Crystal & Symmetry & Functional & Result \\
\hline
Ru$_2$TaZr & P4/mmm, no. 123 & DFT-PBEsol & volume 16.2 Å³ per atom \\
AlGa$_2$AsSb$_2$ & P3m1, no. 156 & PET-OMat-S (machine-learned potential) & bulk modulus 49 GPa \\
AuRbSeTe$_2$ & C2/c, no. 15 & DFT-PBEsol & bulk modulus 17 GPa \\
PdCs$_2$Se$_2$ & Immm, no. 71 & WC & theoretical band gap 0.80 eV \\